r²SCAN predicts that the Y-Ni-In compound Y3Ni4In2 in C2/m has a lightness in the CIE L*a*b* color space of 79, a CIELAB a* (+ red, − green) of -1, a b* value of 3 and a C* (CIELAB color) of 3. r²SCAN gives the Zr-Pt-In compound Zr3Pt2In3 in P-62m a lightness in the CIE L*a*b* color space of 79, a CIELAB a* (+ red, − green) of 1, a b* value of 2 and a C* (CIELAB color) of 3.